PBEsol predicts that Ti3Pt3Ge2Si (P3m1) has a bulk modulus of 171 GPa.
r2SCAN+rVV10 gives Ge$_{3}$Sb$_{2}$S$_{6}$ (R3m, #160) a lowest optical phonon at the zone centre (negative if imaginary) of 31.59 cm⁻¹.